Q: What does DFT (PBEsol) give for LiAg5Sn2 (Pm)?
A: The density of states within about 0.2 eV of the Fermi level is 0.259 states/eV per atom.

Task: estimate the DFT (r2SCAN) result for TaSiC2 (P3m1).
Answer: volume 12 Å³ per atom